With BEEF-vdW, we obtain for GaAlSe3 (Cmc21) (+2% uniaxial strain along [001], other dimensions held) (remark: doubtful: it relaxed to a cell whose proportions differ from the given one's by over 8%) a calculated bandgap energy of 1.08 eV.
With DFT (r2SCAN), we obtain for orthorhombic Rh6PdPt (Cmmm) an average DOS within approximately ±0.2 eV of the Fermi level of 1.454 states/eV per atom.
Calculations on tetragonal S (I4/mmm) (at 3 GPa) with r2SCAN+D3(BJ) yield a frequency of the lowest Γ-point optical mode (negative values denote imaginary frequencies) of 201.1 cm⁻¹.
Calculations on Sc3TiSn2N2 (P3m1) with SevenNet-l3i5 (machine-learned potential) yield a mean atomic volume of 16.6 A^3/atom.